Computed values

Q: What does r2SCAN give for Ni16CoFe6Si7O40 [Imm2]?
A: The ρ is 5.35 g/cc, the E_hull (compound itself excluded from the hull) is 28 meV atom⁻¹ and the cohesive energy (E_coh) is 5.44 eV per atom.

Q: What does r2SCAN+rVV10 give for monoclinic BCoTe3 [P21, No. 4]?
A: The ρ is 6.55 g/cc, the E_hull (compound itself excluded from the hull) is 68 meV atom⁻¹, the cohesive energy (E_coh) is 3.81 eV per atom and the D(EF) is 0.11 per eV per atom.